Sc2Zr3Zn2 (R3m), (11-20) surface, 11.9 Å film by r²SCAN -> surface energy per unit area 1.55 J/m^2
Mg2Y (I41/amd), (001) surface, 13.8 Å film by r2SCAN+D3(BJ)-ATM+SOC (remark: doubtful: it includes the strain energy of another functional's geometry) -> surface energy per unit area 0.99 J/m^2
Bi<sub>2</sub>CuY (1 0 1) surface (P4/nmm, No. 129), film 8.1 angstroms in thickness by GGA-PBEsol -> surface energy per unit area 0.72 J/m^2
WGe<sub>2</sub> (1 0 1) surface (I4/mmm, No. 139), film 9.2 angstroms in thickness by GGA-PBEsol -> surface energy per unit area 1.72 J/m^2
AlNi<sub>4</sub> (0 0 1) surface (I4/m, No. 87), film 3.5 angstroms in thickness by HSE (remark: doubtful: it includes the strain energy of another functional's geometry) -> surface energy per unit area 2.30 J/m^2
W<sub>2</sub>TaZrC<sub>4</sub> (0 1 0) surface (P2<sub>1</sub>/m, No. 11), film 7.8 angstroms in thickness by HSE12s (remark: doubtful: it includes the strain energy of another functional's geometry) -> surface energy per unit area 3.29 J/m^2
SnAu<sub>2</sub>BaS<sub>4</sub> (0 1 0) surface (I222, No. 23), film 3.8 angstroms in thickness by HISS (remark: doubtful: it includes the strain energy of another functional's geometry) -> surface energy per unit area 0.15 J/m^2
FeSeS (P21/c), (010) surface, 5.5 Å film by PBEsol+U (remark: doubtful: it includes the strain energy of another functional's geometry) -> surface energy per unit area 1.12 J/m^2
GaBiSe<sub>3</sub> (0 1 0) surface (P2<sub>1</sub>/m, No. 11), film 7.8 angstroms in thickness by LDA (remark: doubtful: it includes the strain energy of another functional's geometry) -> surface energy per unit area 0.33 J/m^2
Ga<sub>2</sub>Mg<sub>5</sub>Ca (1 0 0) surface (Immm, No. 71), film 10.1 angstroms in thickness by HSE (remark: doubtful: it includes the strain energy of another functional's geometry) -> surface energy per unit area 0.79 J/m^2
In<sub>2</sub>Ag<sub>2</sub>Au<sub>3</sub> (0 0 1) surface (P-1, No. 2), film 6.6 angstroms in thickness by WC (remark: doubtful: it includes the strain energy of another functional's geometry) -> surface energy per unit area 1.09 J/m^2
Rh2NiIn3 (P-3m1), (10-10) surface, 7.8 Å film by HSE (remark: doubtful: it includes the strain energy of another functional's geometry) -> surface energy per unit area 1.29 J/m^2
WMo3 (Fm-3m), (110) surface, 8.9 Å film by MS1 (remark: doubtful: it includes the strain energy of another functional's geometry) -> surface energy per unit area 3.22 J/m^2
KAuCl2 (P63/mmc), (11-20) surface, 5.0 Å film by MS1 (remark: doubtful: it includes the strain energy of another functional's geometry) -> surface energy per unit area 0.09 J/m^2
CuAgCs<sub>2</sub>O<sub>4</sub> (0 1 0) surface (Amm2, No. 38), film 5.2 angstroms in thickness by HISS (remark: doubtful: it includes the strain energy of another functional's geometry) -> surface energy per unit area 0.12 J/m^2
ZrAu2Al (P63/mmc), (10-10) surface, 7.6 Å film by PET-OMat-S (machine-learned potential) -> surface energy per unit area 1.48 J/m^2
SnCuBa (0 1 0) surface (C2/m, No. 12), film 8.7 angstroms in thickness by N12 (remark: doubtful: it includes the strain energy of another functional's geometry) -> surface energy per unit area 0.75 J/m^2
ilmenite-type SnZnO<sub>3</sub> (11-20) surface (R-3, No. 148), film 10.6 angstroms in thickness by HSE -> surface energy per unit area 1.25 J/m^2
InPd<sub>2</sub> (1 1 0) surface (C2/m, No. 12), film 7.4 angstroms in thickness by r²SCAN -> surface energy per unit area 1.47 J/m^2
Ni<sub>2</sub>Fe<sub>2</sub>Mn (0001) surface (R-3m, No. 166), film 4.0 angstroms in thickness by r2SCAN+rVV10 -> surface energy per unit area 2.34 J/m^2
Ca3Ag3AsSb2 (P-62m), (10-10) surface, 6.3 Å film by SCAN+rVV10 -> surface energy per unit area 1.04 J/m^2
RhNaRb<sub>2</sub>Cl<sub>6</sub> (10-10) surface (P-3m1, No. 164), film 6.0 angstroms in thickness by mBEEF (remark: doubtful: it includes the strain energy of another functional's geometry) -> surface energy per unit area 0.14 J/m^2
CuCoRu (10-10) surface (P-3m1, No. 164), film 6.7 angstroms in thickness by GGA-PBEsol -> surface energy per unit area 2.56 J/m^2
Al<sub>5</sub>Ni<sub>2</sub>Nb (1 0 0) surface (I4/mmm, No. 139), film 7.9 angstroms in thickness by HISS (remark: doubtful: it includes the strain energy of another functional's geometry) -> surface energy per unit area 1.95 J/m^2